DFT results

- Sr3Pd6Sn3As2P in Fmm2: PBEsol+DMFT calculated energy band gap 0.00 eV
- YFeIrSi2 in I-4m2, (100) surface, 8.0 Å film: N12 (remark: doubtful: it includes the strain energy of another functional's geometry) surface energy σ 2.61 J/m²
- Sr4Al3Ga3 in Amm2: r2SCAN+SOC atomic volume 29.1 Å3/atom
- orthorhombic RuIn3 (100) surface in Pnma, slab thickness = 7.3 Å: HISS density of states within about 0.2 eV of the Fermi energy 0.323 states/eV per atom
- tetragonal V2Co2SiGe in P-4m2: HSE06 hybrid DFT calculated energy band gap 1.56 eV
- TiNi5, (010) film, about 10 Å thick, with Cu for the outermost Ni: r2SCAN meta-GGA density of states within about 0.2 eV of the Fermi energy 0.802 states/eV per atom
- rhombohedral BaB2PbO6 in R-3, P-for-O substitution, 1 of 24 replaced: DFT (PBEsol) total spin magnetic moment of the cell 1 Bohr magnetons, largest on-site spin moment 0.315 Bohr magnetons
- Y8SbTe4Se3 in R-3m, S substituting for Te (site 1 of 2), 1 in 8: mBEEF density of states within about 0.4 eV of the Fermi energy 0.441 states/eV per atom